α-cristobalite SiO2(101) with 4.9 single silanols per nm², reaction O-H* + GeMe4 → O-GeMe3* + CH4 (first ligand exchange), 1.63 nm² cell | rev-vdW-DF2//r²SCAN+rVV10 (remark: not checked against measurements) | E$_{ads}$ before reaction (negative = bound): -0.39 eV | E(separated products) − E(separated reactants): -1.09 eV | ΔE (separated reactants → adsorbed products, before desorption): -1.23 eV | E$_{des}$ of the gas-phase product: 0.14 eV